First-principles data

r²SCAN run on Cu₂La₄O(100) surface [I4/mmm], 9.8 Å thick finished: density of states within about 0.2 eV of the Fermi level = 0.926 states/eV per atom
HSE06 run on Co₅FeZr₆(010) surface [Cmmm], 6.7 Å thick finished: density of states within about 0.2 eV of the Fermi level = 0.597 states/eV per atom, spin polarisation near the Fermi level = -19.86 %, largest spin moment on one atom = 2.335 μB
r²SCAN+D3(BJ)+SOC run on Ag₃Cu₂ [P4mm] finished: density of states within about 0.2 eV of the Fermi level = 0.287 states/eV per atom
r²SCAN run on NiRh₃(111) surface [Pm3̄m], 4.3 Å thick (remark: doubtful) finished: density of states within about 0.2 eV of the Fermi level = 1.258 states/eV per atom
HSE06 run on ZrNb3CN3 [P3m1], (11-20) surface, 6.1 Å film finished: density of states within about 0.2 eV of the Fermi level = 0.400 states/eV per atom
rMS-RPBEl run on Mg2Sc2Ag3 [R-3m], (10-11) surface, 8.1 Å film finished: density of states within about 0.2 eV of the Fermi level = 0.682 states/eV per atom
GGA-PBEsol run on Au4In2Sb [R-3m], (10-11) surface, 9.4 Å film finished: density of states within about 0.2 eV of the Fermi level = 0.396 states/eV per atom
GGA-PBEsol run on Au₅Hf(010) surface [Cmmm], 12.0 Å thick finished: density of states within about 0.2 eV of the Fermi level = 0.536 states/eV per atom
WC run on Cu8Al [I4/mmm], (110) surface, 10.8 Å film (remark: doubtful) finished: density of states within about 0.2 eV of the Fermi level = 0.389 states/eV per atom
r²SCAN run on Ti6Al2C [Fm-3m], (111) surface, 14.1 Å film finished: density of states within about 0.2 eV of the Fermi level = 0.811 states/eV per atom, spin polarisation near the Fermi level = -34.21 %, largest spin moment on one atom = 0.791 μB
HSE06 run on RuSb₂Y₆(101̄0) surface [P6̄2m], 7.0 Å thick finished: density of states within about 0.2 eV of the Fermi level = 0.856 states/eV per atom
GGA-PBEsol run on IrO₆Ru₂(101̄1) surface [P3̄m1], 11.2 Å thick finished: density of states within about 0.2 eV of the Fermi level = 0.369 states/eV per atom
r²SCAN+SOC run on MoNbSi [P6̄2m] finished: density of states within about 0.2 eV of the Fermi level = 0.370 states/eV per atom
HISS run on In₃Se(101̄0) surface [R3̄m], 4.5 Å thick finished: density of states within about 0.2 eV of the Fermi level = 0.216 states/eV per atom
HSE06 run on HfZrPd4In2 [P-6m2], (11-20) surface, 8.9 Å film finished: density of states within about 0.2 eV of the Fermi level = 0.534 states/eV per atom
r²SCAN run on AlC₄Nb₂Ti(010) surface [C2/m], 6.2 Å thick finished: density of states within about 0.2 eV of the Fermi level = 0.327 states/eV per atom
HSE06 run on CaGe₆Mn₄(001) surface [I4̄2m], 13.1 Å thick finished: density of states within about 0.2 eV of the Fermi level = 0.403 states/eV per atom, spin polarisation near the Fermi level = -30.09 %, largest spin moment on one atom = 3.481 μB
GGA-PBEsol run on PtZn3, (100) film, about 8 Å thick (remark: doubtful) finished: density of states within about 0.2 eV of the Fermi level = 0.254 states/eV per atom
r²SCAN run on Al₁₂Cr, (001)-cut slab, ~8 Å thick, outermost Al replaced by Ga (remark: doubtful) finished: density of states within about 0.2 eV of the Fermi level = 0.386 states/eV per atom, largest spin moment on one atom = 2.409 μB
HSE03 run on ZrNi5B2 [Immm] finished: density of states within about 0.2 eV of the Fermi level = 0.305 states/eV per atom
HISS+SOC run on MoTe₄V [Cm] finished: density of states within about 0.2 eV of the Fermi level = 0.297 states/eV per atom
r²SCAN run on Ta3Mo4 [I4/mmm], (101) surface, 9.5 Å film finished: density of states within about 0.2 eV of the Fermi level = 0.997 states/eV per atom
PBEsol+SOC run on CuPd₂V [P4/mmm] finished: density of states within about 0.2 eV of the Fermi level = 0.898 states/eV per atom
optPBE-vdW run on CoPt₂ [Cmcm] finished: density of states within about 0.2 eV of the Fermi level = 1.014 states/eV per atom, spin polarisation near the Fermi level = -45.08 %, largest spin moment on one atom = 1.868 μB